With r2SCAN meta-GGA, we obtain for a strontium-on-aluminum substitution in ordered In0.5Al0.5P [No. 115] a nearest-neighbor Sr-P distance (charge state 0) of 2.81 Å, a displacement of Sr from the lattice site in charge state 0 of 0.52 Å, a nearest-neighbor Sr-P distance (charge state -1) of 2.82 Å and a displacement of Sr from the lattice site in charge state -1 of 0.05 Å.